Y$_{4}$SiBi$_{3}$ (space group I4/mmm); r²SCAN; crystal density: 6.98 g/cm3; decomposition energy (negative if stable): 126 meV atom⁻¹; electronic density of states at the Fermi level N(E$_{F}$): 0.32 per eV per atom
MgCa$_{2}$P$_{2}$ (space group P3m1); r2SCAN+rVV10; crystal density: 2.30 g/cm3; E$_{coh}$ per atom: 3.86 eV/atom
TaPaC$_{2}$ (space group R-3m); r²SCAN; magnetization M: 0.00 μB/atom
ThH2I2 (space group P-3m1, no. 164), temperature: 300, carriers: holes, doping: 19; r²SCAN; high-frequency dielectric constant used as input to AMSET: 5.9
Mg$_{3}$Li$_{6}$N$_{4}$ (space group P3m1), ion: Li, by: vacancy; the learned potential PET-MAD (on structures that it relaxed and DFT didn't); Li vacancy migration barrier from a machine-learned potential: 0.73 eV
mitrofanovite Pt$_{3}$Te$_{4}$; HSE06 with spin-orbit coupling; energy gap E$_{g}$ from HSE06 with spin-orbit interaction: 0.00 eV
CuCl (space group Fm-3m); r2SCAN's bands with HSE06's correction to the gap (with spin-orbit coupling); calculated E$_{g}$ with SOC (negative values indicate band overlap): 2.30 eV
Mo$_{3}$Te$_{4}$ (space group R-3), element: Te; r2SCAN+rVV10, harmonic; r2SCAN wavenumber of the lowest Γ-point optical phonon (negative when imaginary): 61 cm-1; highest Γ-point phonon frequency without LO-TO splitting (r2SCAN): 264 cm-1; DFT (r2SCAN) frequency of the lowest-lying period-doubling lattice mode (imaginary taken as negative): 18 cm-1; frequency of the most unstable phonon mode from r2SCAN (negative, or 0 if all modes are stable): 0 cm-1; maximum phonon frequency (r2SCAN): 267 cm-1; r²SCAN mean phonon frequency: 149 cm-1